Computed values

## first transition state for Si-N bond cleavage by HF with H3O⁺ in the SiCN cluster model Si(CH3)(NH2)2-NHSiH3 in water, 3 further explicit waters, etchant at 1 mol/L, its parts already together, associative path; at this point: Si-F forms
B3LYP-D4/C-PCM results
length of the Si–N bond to the leaving group: 1.688 Å
unsigned wavenumber of the imaginary mode: 122 cm^-1
incipient Si–F bond length: 2.413 Å
angle between the incoming and leaving groups at the reaction center: 76 °

## beta-Ga2O3, oxygen–oxygen complex (O(i)–O(i)), charge -1, spin 1/2, about Ci symmetry, nucleus: O with 4 Ga at 1.98 to 2.13 Å, 2.34 Å from the atom with the most spin, mean of 2 alike
DD-PBE0 on HSE06 geometries results
remark: this charge is never the stable one
isotropic ¹⁷O hyperfine constant A_iso: -16.1 MHz
¹⁷O anisotropic HFCC A_aniso (A∥ = A_iso + 2A_aniso): -6.43 MHz
quadrupolar coupling constant χ of oxygen-17: -1.37 MHz
net unpaired spin inside the atomic Voronoi polyhedron: 0.034 electrons

## monoclinic P21/c HfO2 doped with 12.5% Te on the cation sites, stress-free, one quasi-random Hf28Te4O64 cell
LDA results
remark: not checked against measurements
shortest cell edge in the pseudocubic setting: 5.097 Å
bpc (apc ≤ bpc ≤ cpc): 5.140 Å
pseudocubic long-axis length: 5.292 Å

## polar orthorhombic Hf0.5Zr0.5O2 (space group 29) with cation-site La at 6.25% and compensating O vacancies on 1.56% of the O sublattice, (001) film at -2% biaxial strain, one quasi-random Hf15Zr15La2O63 cell, uniform polarization reversal with the polar and spacer layers swapping roles
LDA results
remark: the same calculation in r2SCAN+rVV10 missed its lab check; real films switch at far lower fields
forward-switching intrinsic Ec, from the steepest gradient of the energy–polarization path: 10.7 MV/cm
theoretical intrinsic coercivity from the steepest slope of the polarization-reversal path, backward: 3.4 MV/cm

## the gas-phase reaction Sn(nPr)Cl3 → SnHCl3 + propene
PBE0-D3(BJ) results
transition-state imaginary wavenumber (magnitude): 888 cm^-1
r‡(C···H), breaking: 1.802 Å
r‡(Sn···C), breaking: 2.234 Å
r‡(Sn···H), forming: 1.829 Å

## perovskite SrTiO3 with 1 Hf for Ti in 4 formula units, (110) film at 0% biaxial strain, space group P1, pseudocubic axes a ≤ b, single domain at 0 K and fixed strain
LDA results
remark: the same calculation in r2SCAN+rVV10 missed its lab check; for one orientation of the dopants; seems to include a switch that may be irreversible; the cell is polar, so this may be a frozen ferroelectric's response; r2SCAN+rVV10 missed a lab check of how strain shifts anatase's soft mode; omits the quantum motion that keeps real SrTiO3 non-polar
out-of-plane ΔP at 1 MV/cm (softer polarity): 27.89 μC/cm²
stored energy density at an out-of-plane field of 1 MV/cm in the softer direction: 3.93 J/cm³

## solid Co(C5Me5)(cod), molecular crystal, space group P21/c, 4 formula units per primitive cell
r2SCAN+rVV10//rev-vdW-DF2 results
remark: the same calculation in rev-vdW-DF2 missed its lab check on differences between like compounds
static sublimation energy without vibrational contributions: 115.8 kJ mol⁻¹
molar enthalpy of sublimation at T = 298 K, taken as the electronic sublimation energy minus 2RT: 110.8 kJ mol⁻¹

## the reaction CH3OH* → CH3O* + H* on Mo(110) precovered with 1.7 PhEt per nm², 1.75 nm² cell, PhEt: ethylbenzene
harmonic transition-state theory on optB88-vdW//rev-vdW-DF2 results
remark: the same calculation in rev-vdW-DF2 missed its lab check on clean surfaces' barriers; the search may have missed a lower arrangement of the layer
log10(k1/s⁻¹), forward step, T = 200 °C: 12.3
log10(k1/s⁻¹), forward step, T = 300 °C: 12.4
log10(k1/s⁻¹), forward step, T = 400 °C: 12.4
log10(k_rev/s⁻¹) at 300 °C, per site at unit coverages: -1.7